With r2SCAN meta-GGA, we obtain for CCe2O [I4_1/amd] a volume of 16.9 Å³/atom.